Calculated properties

Calculations on Pb3TiO5 (lead titanium oxide) (space group Pnma) with r2SCAN yield a net moment of 0.0 μB per atom.
Calculations on cubic perovskite strontium titanate with HSE06 yield an energy of formation of -3.3 eV per atom. In the lab, it shows a formation enthalpy of -1680.7 kJ/mol (298 K).
Calculations on In2Ga4O9 (indium gallium oxide) (space group C2/m) with PBEsol yield a density of 6.16 g/cm³ and an energy above competing phases of 14 meV/atom.
With r2SCAN, we obtain for a neutral Sr vacancy (VSr) in Sr2PdGe (strontium palladium germanide) (space group Amm2) (Sr-rich) a defect formation energy of 1.8 eV.
With r²SCAN+rVV10, we obtain for Ba2Ca2P3 (space group C2/m) a volume of 30 Å³ per atom.
With r²SCAN+rVV10, we obtain for a neutral O vacancy (VO) in calcium orthotellurate (Ca3TeO6) (space group R-3) (O-rich) a defect formation energy of 4.1 eV.
With r²SCAN, against HSE06's band edges, we obtain for a Ni dopant on an In site (NiIn) in InAlN2 (indium aluminum nitride) (space group Pna21) a defect's donor level, below the conduction-band bottom of 2.25 eV, a defect's acceptor level, above the valence-band top of 2.17 eV and a defect's deepest level, from the nearer band edge of 0.61 eV.
Calculations on KLuZnSe3 (space group Cmcm) with r2SCAN yield a volume of 27 Å³ per atom.
Calculations on Pd5SnSi (palladium tin silicide) (space group P4/mmm) with r2SCAN yield an energy of formation of -0.6 eV per atom.
With BEEF-vdW, on RPBE's structures, we obtain for a (131) slab of HfZr5C5 (hafnium zirconium carbide) (space group Cm) (slab: large) an adsorption energy of H by BEEF-vdW of -0.99 eV.
With r²SCAN+rVV10, we obtain for La4ZnTe3 (lanthanum zinc telluride) (space group Pm-3m) a net moment of 0.0 μB per atom.
With r2SCAN, we obtain for a (001) slab of AgCu2TaSe4 (silver copper tantalum selenide) (space group P-42m) (remark: may be polar) a surface energy of 0.6 J/m².
With r2SCAN, we obtain for Ba2HfO4 (barium hafnium oxide) (space group I4/mmm) an elongation of the equilibrium shape of 1, a flatness of the equilibrium shape of 1.6, a share of the equilibrium shape on its main form of face of 44 %, a mean surface energy of the equilibrium shape of 0.85 J/m², a formation energy of a 5 nm particle of -3.298 eV per atom and a sphericity of the equilibrium shape of 0.86.
Calculations on CsCl-type LaCd (space group Pm-3m) with r2SCAN yield a largest atomic moment of 0.21 μB, a magnetisation of 0.09 T, a size of the spin polarisation at Fermi level of 33 % and a lead of parallel spins over the best other order of 14 meV per magnetic atom.
With r2SCAN, we obtain for a (011) slab of Cu4TeSe5 (space group Pmmn) a surface energy of 0.3 J/m².
Calculations on CdMn15O4F24 (space group Cm) with r²SCAN+U yield a largest atomic moment of 4.19 μB, a magnetisation of 0.00 T and a lead of parallel spins over the best other order of -23 meV per magnetic atom.